Computed values

We ran DFT (PBEsol) on the Y<sub>2</sub>Sc<sub>3</sub>N<sub>5</sub> (100) surface in C2/m (film 4.7 angstroms in thickness) and found that its calculated VBM–CBM gap is 0.00 eV.
When the (110) surface of zinc-blende SiGe in F-43m (11.8 Å film, hydrogen-capped) is calculated with HSE06@PBE, the calculated VBM–CBM gap is 1.56 eV. Measurements on Si0.5Ge0.5 (alloy, amorphous) find an optical gap of 1.43 eV (film, hydrogenated a-Si,Ge:H, about 50 at.% Ge, magnetron sputtered, Tauc plot).
We ran BLYP on orthorhombic PtSi in Pnma and found that its calculated VBM–CBM gap is 0.00 eV. In experiments on PtSi (Pnma), the band gap is 0 eV (B31, a metal, no gap).
When SnGeSi<sub>2</sub>O<sub>8</sub> in P1 is calculated with HSE06@PBE, the calculated VBM–CBM gap is 4.93 eV.
We ran HSE06@PBE on the MgZnO<sub>2</sub> (11-20) surface in P3m1 (film 4.9 angstroms in thickness) and found that its calculated VBM–CBM gap is 3.98 eV. In experiments on Mg0.5Zn0.5O (alloy), the band gap is 4.5 eV (film, metastable solid solution).
When the (11-20) surface of CsRbF2 in R-3m (6.3 Å film) is calculated with WC, the calculated VBM–CBM gap is 4.10 eV.
When the (111) surface of C in Fd-3m (4.1 Å film, hydrogen-capped) is calculated with SCC-DFTB+LJ (tight binding), the calculated VBM–CBM gap is 8.22 eV. Measurements on bulk C (diamond, Fd-3m) find a band gap of 5.5 eV (bulk).
When the In<sub>3</sub>PAsSb (010) surface in Imm2 (film 6.6 angstroms in thickness) is calculated with hybrid DFT (HSE06), the calculated VBM–CBM gap is 0.80 eV.
When a 2D sheet of InGaS<sub>2</sub> in P6<sub>3</sub>mc (thickness of 2 layers) is calculated with HSE06+D3(BJ), the calculated VBM–CBM gap is 2.39 eV.
We ran hybrid DFT (HSE06) on a (110) thin film of YScN<sub>2</sub> (film thickness ~10 Å, {100}-oriented with respect to the parent cubic axes, Ga in place of the outermost Y) and found that its calculated VBM–CBM gap is 0.93 eV.
We ran RPBE+D3 on the rock-salt BaTe (110) surface in Fm-3m (film 19.7 angstroms in thickness) and found that its calculated VBM–CBM gap is 1.35 eV.
We ran DFT (PBE) on BeZnO2 in Cm and found that its calculated VBM–CBM gap is 2.64 eV.
We ran HSE06@PBE on CdZn<sub>2</sub>Se<sub>3</sub> in P6<sub>3</sub>mc and found that its calculated VBM–CBM gap is 1.78 eV.
We ran HSE06@PBE on ZrAsBr in P3m1 and found that its calculated VBM–CBM gap is 2.02 eV.
When the (001) surface of BeO in P42/mnm (9.4 Å film) is calculated with RPBE+D3, the calculated VBM–CBM gap is 6.01 eV. Experimentally, bulk BeO (P63mc) has a band gap of 10.6 eV.
When the (110) surface of TaNb3 in Fm-3m (11.7 Å film) is calculated with DFT (PBE), the calculated VBM–CBM gap is 0.00 eV.